DFT results

Ti5Rh3 (space group Im-3m), Co substituting for Rh, 1 in 12; DFT (r2SCAN); average DOS within approximately ±0.4 eV of the Fermi level: 1.060 states/eV per atom
ClZr, neutral vacancy on the chlorine sublattice (V(Cl)) in a sheet, supercell of 36 atoms, under zirconium-rich conditions; DFT (r2SCAN); ΔEf: 0.95 eV
Cr2W, (10-10) slab, slab thickness of about 8 Å; SOGGA; average DOS within approximately ±0.2 eV of the Fermi level: 1.209 states/eV per atom
AlGa3O12Y4 (space group P-1); MACE-MPA-0+D3(BJ) (machine-learned potential); isotropic shear modulus μ (Hill approximation): 92.99 GPa; polycrystalline Young's modulus (Hill): 240.0 GPa; maximum zone-centre vibrational frequency of the computational cell: 675.2 cm⁻¹; excess enthalpy over a mechanical mixture of Pnma YGaO3 and Pnma YAlO3: 4.925 meV per atom; νH: 0.291; polycrystalline P-wave velocity: 7.285 km/s
LiH3NI (space group P21), neutral H vacancy (site 1 of 3), 24-atom cell, from the pure elements; PET-OMat-S+D3(BJ) (machine-learned potential); ΔEf: 2.66 eV
B3Nb2V2 (space group C2/m); hybrid DFT (HSE06); calculated energy gap: 0.00 eV
ordered Mg0.5Hg0.5O (space group R-3m), indium atom occupying a magnesium lattice site (In(Mg)), 1-in-13 replacement; hybrid DFT (HSE06); calculated widest band gap in the vicinity of the Fermi level: 3.356 eV; calculated gap between the highest occupied and lowest unoccupied levels: 0.000 eV
Al2Co3GaMn3Ta3 (space group Imm2); RPA@r²SCAN; excess enthalpy over a mechanical mixture of F-43m TaMnCoGa and F-43m TaMnCoAl: 12.06 meV per atom
AuBa2Sn3 (space group Fmmm); N12; average DOS within approximately ±0.4 eV of the Fermi level: 0.441 states/eV per atom
GaHg2V (space group P4/mmm); DFT-PBEsol; average DOS within approximately ±0.4 eV of the Fermi level: 0.816 states/eV per atom; isotropic shear modulus μ (Hill approximation): 42.44 GPa; polycrystalline Young's modulus (Hill): 113.5 GPa; single-crystal elastic constant C11: 168.5 GPa; single-crystal elastic constant C12: 92.60 GPa; single-crystal elastic constant C13: 94.24 GPa
CuGaO8W2 (space group C2/c), neutral vacancy on the copper sublattice (V(Cu)), 48-atom host supercell; vdW-DF-cx; calculated widest band gap in the vicinity of the Fermi level: 1.208 eV; calculated gap between the highest occupied and lowest unoccupied levels: 0.000 eV
BeCMg (space group F-43m); hybrid DFT (HSE06); calculated energy gap: 1.66 eV
MoPd6Al (space group P4/mmm), neutral Pd vacancy (next to 4 Al and 8 Pd), 32-atom cell, from the pure elements; DFT-PBEsol; ΔEf: 1.84 eV
CdSTe3Zn3 (space group Cm); DFT-PBEsol; atomic volume: 27.1 Å³ per atom
S5TeTi3 (space group P3m1), neutral vacancy on the titanium sublattice (V(Ti)) (site 3 of 3), 36-atom host supercell; rVV10; average DOS within approximately ±0.4 eV of the Fermi level: 0.335 states/eV per atom
Y6ScGaN8 (space group R-3m); hybrid DFT (HSE06); calculated widest band gap in the vicinity of the Fermi level: 1.249 eV; calculated gap between the highest occupied and lowest unoccupied levels: 1.249 eV